First-principles data

r2SCAN gives Mn6Zn2CN (No. 123) an average interband ε₂ between 800 and 2500 nm of 24.